{"compound": "gaseous TeMe(OSiMe3)", "system": "name: methyl(trimethylsiloxo)tellurium", "method": "ωB97M-V without VV10//ωB97X-D3(BJ)", "remark": "not checked against measurements", "mean static electronic polarizability volume α′ [Å3]": 17.6}
{"compound": "Si/Ti-terminated Ti₅Si₃(0001) with adsorbed TiCl₃", "method": "detailed balance with unit sticking on RPBE//rev-vdW-DF2", "remark": "the same calculation in rev-vdW-DF2 missed its lab check on binding energies; the program warned about an electronic state", "lg(k_des/s⁻¹) at T = 200 °C": -12.5, "lg(k_des/s⁻¹) at T = 300 °C": -7.3, "lg(k_des/s⁻¹) at T = 400 °C": -3.6}
{"compound": "the reaction CoCp(CO)2* → Co(cyclo[CCHCHCHCH])(CO)2* + H* on Co/Si-terminated CoSi(100) precovered with 6.4 Cl per nm²", "system": "1.56 nm² cell", "method": "rev-vdW-DF2", "remark": "this method missed its lab check on clean surfaces' barriers; any barrier to entering the layer is left out", "transition-state energy relative to the gas-phase reactant [eV]": -0.56}
{"compound": "hydroxyl-covered (0001) face of alpha-Al₂O₃ bearing 15.3 bridged OH groups per square nanometre", "system": "Si atom (in SiH2; bonded to 2 H, and to 2 O of the surface) of the adsorbed product of the step O-H* + O-SiH3* → (O)2SiH2* + H2 (earlier: SiH3(NiPr2) binds at O-H and loses NiPr2 as HNiPr2), areal coverage of 0.73 per square nanometer", "method": "r2SCAN on r2SCAN+rVV10 geometries", "remark": "the product may have lower forms", "net Bader charge of the silicon atom in the ground state [e]": 2.96, "atoms-in-molecules (AIM) charge on Si with the core vacancy present and its charge counted [e]": 2.65, "extra electrons in the adsorbate's Bader volumes with the core hole relative to the ground state (overestimate of charge transfer)": 0.50}
{"compound": "single manganese atom on the (110) face of iridium", "method": "RPBE", "remark": "the same calculation in r2SCAN+rVV10 missed its lab check on barriers", "lowest-barrier direction's hop activation energy [eV]": 0.431, "ΔE_hop, second easiest direction [eV]": 1.128, "energy barrier for the exchange mechanism with a surface atom [eV]": 1.042}
{"compound": "m-hafnium(IV) oxide", "system": "Zr-Ta pair (ZrHf–TaHf), charge -1, spin 1, about C1 symmetry, nucleus: O with 1 Zr at 2.15 Å, 2 Hf at 2.15 to 2.23 Å and 1 Ta at 2.20 Å, 2.2 Å from the atom with the most spin", "method": "r2SCAN on HSE06 geometries", "¹⁷O nuclear quadrupole coupling e²Qq/h [MHz]": -0.92, "spin density integrated over the atom's Voronoi cell [electrons]": 0.082}
{"compound": "InGaZnO4", "space_group": "P2/m", "system": "Ir on Ga's site, Ga and Zn ordered in rows, charge 0, spin 1, about Cs symmetry, nucleus: In with 6 O at 2.16 to 2.25 Å, 3.72 Å from the atom with the most spin", "method": "PBEsol on HSE06 geometries", "remark": "the isotropic part lacks core polarization", "isotropic hyperfine coupling constant a_iso for ¹¹⁵In [MHz]": 11.8, "¹¹⁵In dipolar hyperfine coupling T (A∥ = A_iso + 2T) [MHz]": 0.54}
{"compound": "H in an interstitial site at the Σ5 (210)[001] symmetric tilt grain boundary of fcc Cu", "system": "1 H/(0.14 nm² GB), tension ⊥ GB, T = 0 K, fixed lateral cell, 30-site bicrystal, min. width 3.6 Å, GB–GB distance 12 Å, ε vs. clean bicrystal length, tension > 0", "method": "RPBE", "remark": "not fully relaxed", "σn at ε = 15% [GPa]": 7.3, "σn at ε = 27% [GPa]": 7.2}
{"compound": "rutile germanium(IV) oxide", "space_group": "#136", "system": "Ru replacing Ge (RuGe), charge +1, spin 3/2, about D2h symmetry, nucleus: O with 3 Ge at 1.88 to 1.91 Å, 3.45 Å from the atom with the most spin, mean of 4 alike", "method": "HSE06 hybrid DFT", "l = 1 component of the spin population in the atom's PAW sphere [electrons]": 0.011}
{"compound": "surface reaction Ru(dmpd)2* -> Ru(CH₃C(CH₂)CHC(CH₂)CH₂)(dmpd)* + H* over the (101̄5) facet of Ru precovered with 5.9 CO per nm²", "system": "1.69 nm² cell, dmpd: 2,4-dimethylpentadienyl", "method": "harmonic transition-state theory on r2SCAN+rVV10//rev-vdW-DF2", "remark": "the same calculation in rev-vdW-DF2 missed its lab check on clean surfaces' barriers; any barrier to entering the layer is left out; may be too fast, as any rise to the separated fragments isn't counted", "log10 of the unblocked reaction probability per gas-surface encounter at 300 °C (no blocking by the layer)": 0.0}
{"compound": "the gas-phase silylation Ni(tmeda)Cl2 + SiH2Cl2 → Ni(SiHCl2)(tmeda)Cl + HCl", "system": "tmeda: tetramethylethylenediamine", "method": "r2SCAN-D4//ωB97X-D3(BJ)", "remark": "not checked against measurements", "298 K reaction enthalpy [kJ/mol]": 72.6}
{"compound": "Dy2O3", "space_group": "Ia-3", "system": "Pd on Dy's site, on the 8a site with 6 O neighbours at a mean 2.28 Å", "method": "HSE06 hybrid DFT", "remark": "less sure for a partly filled d or f shell; the host's gap may be too narrow", "(2−/3−) charge transition level above the VBM [eV]": 4.30, "(2−/3−) charge transition level below the CBM [eV]": 1.16}